{"compound": "P_Ti defect at a depth of 4.5 Å in Si-terminated C49-TiSi₂(021)", "system": "axes a < c < b, P relaxes off the site", "method": "BEEF-vdW on rescaled rev-vdW-DF2 geometries", "remark": "the same calculation in rev-vdW-DF2 missed its lab check on pure metals; the real surface would probably be partly covered by its own adatoms; metastable, as a structure with a displaced host atom lies over 1 eV lower", "substitutional impurity formation energy (μ_P set by gaseous PH₃ minus 3/2 H₂, μ_Ti by bulk solid Ti) [eV]": 4.36}
{"compound": "O in place of one Si atom 6.1 Å below the Si-terminated CoSi2(111) surface", "system": "O relaxes off the site", "method": "RPBE on rescaled rev-vdW-DF2 geometries", "remark": "the same calculation in rev-vdW-DF2 missed its lab check on pure metals; the thin clean slab is slightly more stable with its upper planes slid; in this small cell a structure with slid planes lies lower", "substitutional formation energy E_f (μ_O from gaseous H₂O minus H₂, μ_Si from bulk solid Si) [eV]": 3.05}